DFT results

Crystal & Space group & Method & O quadrupolar coupling magnitude [MHz] & Highest nuclear quadrupole resonance frequency of oxygen [MHz] & V$_{zz}$(Se) [×10²¹ V/m²] & Se quadrupolar asymmetry parameter η$_{Q}$ \\
\hline
tetragonal O$_{2}$Sb$_{2}$Se & I4/mmm & r²SCAN & 0.218 & 0.065 & 1.60 & 0.00 \\